* unsupported (001) nanosheet comprising 6 cationic layers of orthorhombic Pca21-ZrO2, polar axis [001], 2 × (O → NH) per side per 27 Å², surfaces named by the polarization before relaxation: r²SCAN on r²SCAN+rVV10 geometries (remark: not checked against measurements; the film left that phase as it relaxed, and what it became depends on the search) excess energy normalised to surface area, averaged over both sides, taking the crystal and free NH3 and H2O at 0 K as zero 2.890 J m-2, energy above the monoclinic bulk (space group P21/c), with NH3 and H2O referenced to the free molecules at 0 K 852.5 meV per cation
* free-standing (100) slab of tetragonal (P42/nmc) Hf0.5Zr0.5O2 with 7 cation layers, indices defined for lattice constants 3.6, 3.6, 5.2 Å, hafnium and zirconium occupying alternate planes, nothing adsorbed: one-shot HSE06 on r²SCAN+rVV10 orbitals and geometries (remark: not checked against measurements; the film left that phase as it relaxed, and what it became depends on the search) surface excess energy per unit area relative to the parent crystal, averaged over both sides 1.412 J m-2, excess energy over the monoclinic bulk crystal (space group P21/c) 592.6 meV per cation
* a free-standing (001) film of 6 cation layers cut from polar orthorhombic (Pca21) HfO2, polar axis c, at +1.5% biaxial strain, bare, faces named by its polarization as cut: HSE06 on r²SCAN+rVV10 geometries (remark: not checked against measurements; the film left that phase as it relaxed, and what it became depends on the search) slab excess energy over the equally strained bulk, divided by the combined area of both faces 1.399 J m-2, total energy referenced to the zero-strain bulk monoclinic phase (space group P21/c) 485.2 meV per cation, ΔE_vac (P+ surface minus P− surface) 0.00 eV